* orthorhombic AuCoMn2P2 (#31): r2SCAN+rVV10 (remark: doubtful: it includes the strain energy of another functional's geometry) formation energy -0.24 eV/atom